First-principles data

Crystal	Space group	System	Functional	Remark	Cell spin magnetic moment [μ_B]	Largest atomic spin magnetic moment [μ_B]
BiInMn2O6	R3	Co substituting for Mn (site 1 of 2), 1 in 8	DFT (LDA)	-	28	4.098
trigonal Cd4Hg2S5Se	P3m1	neutral vacancy on the Cd sublattice (V_Cd) (site 4 of 4), 36-site supercell	DFT-PBEsol	doubtful	0.417	0.056
Ba4PdP2	I-42d	Ir substituting for Pd, 1 in 4	DD-RSH-CAM	-	1	0.050
ScSbO4	C2/c	neutral Sb vacancy, 24-atom cell	LAK	-	5	1.107
monoclinic SnC2O4	C2/c	As dopant on a Sn site (As_Sn), 1/6 substitution	DFT (LDA)	-	1	0.143
orthorhombic Sr3Sn2O7	Cmcm	Ag dopant on a Sr site (Ag_Sr) (8-fold site), 1/6 substitution	DFT-PBEsol	-	1	0.301
hexagonal Ga2SeS	P-6m2	Ge dopant on a Ga site (Ge_Ga) (site 2 of 4), 1/24 substitution	DFT (LDA)	doubtful	0.237	0.033
orthorhombic perovskite YGaO3	-	Cd dopant on an Y site (Cd_Y), 1/8 substitution	LAK	-	1	0.279
tetragonal Bi2O2Se	I4/mmm	Be dopant on a Bi site (Be_Bi), 1/10 substitution	TASK	doubtful	0.112	0.027
cubic Gd3Cu3Sb4	I-43d	neutral antisite Sb on the Cu sublattice (Sb_Cu), 40-site supercell	DFT-PBEsol	doubtful	82.62	6.936
Mg3In2SnO8	Cm	neutral Mg vacancy (site 1 of 3), 28-atom cell	TASK	-	2	0.743
monoclinic In8P2As3Sb3	Cm	Zn dopant on an In site (Zn_In) (site 1 of 8), 1/24 substitution	DFT-r2SCAN	doubtful	0.373	0.050